- GeSb2Te4, neutral point defect V_Sb (site 1 of 2) in a sheet, 28-atom cell: DFT-LDA (remark: doubtful) work function 5.4 eV
- PdPtTe4(001) [P21/c, monoclinic], 13.3 Å film: r2SCAN meta-GGA work function 4.6 eV
- HfSeTe, point defect I_Te in a sheet, 14.3% I: PW91 (remark: doubtful) work function 4.5 eV
- W2MoSi6 [C222], (001) surface, 6.6 Å film: DFT-LDA work function 4.6 eV
- alpha-Bi(0001), 11.6 Å film: PBEsol+SOC work function 3.9 eV; vs lab value: Bi (R-3m): work function 4.17 eV (contact potential)
- hcp Au(10-10) [P63/mmc, hexagonal], 20.2 Å film: r2SCAN meta-GGA work function 5.2 eV; vs lab value: Au (phase not stated): work function 5.1 eV (typical value, very clean surface)
- antifluorite BBe2(111), 10.6 Å film: DFT (PBEsol) work function 4.6 eV
- GeLaPt2Si, (010) film, about 11 Å thick ({100} on the underlying tetragonal axes), with Lu for the outermost La: DFT (PBE) work function 4.4 eV
- Ga3Pt2(0001) [P-3m1, trigonal], 10.5 Å film: DFT (PBEsol) work function 4.4 eV
- SiTi(010) [Cmmm, orthorhombic], 4.1 Å film: DFT (PBEsol) work function 3.7 eV
- Sn, (111) film, about 8 Å thick, with Ag for the outermost Sn: DFT (PBE) work function 4.2 eV
- TaSiC2 [P63mc], (10-10) surface, 13.9 Å film: vdW-DF-cx work function 4.7 eV
- GeSSe [P3m1, trigonal], sheet, 3 layers: PBE+D3(BJ) (remark: doubtful) work function 5.5 eV
- NbSSe [P63mc, hexagonal], sheet, 3 layers: PBE+D3(BJ) (remark: doubtful) work function 5.6 eV
- MnP-type PtSi(010), 7.3 Å film: DFT (PBE) work function 4.9 eV; vs lab value: PtSi (Pnma): work function 5.4 eV (300 K)
- CoFe3, (010) film, about 8 Å thick ({110} on the underlying cubic axes): DFT (PBE) work function 4.8 eV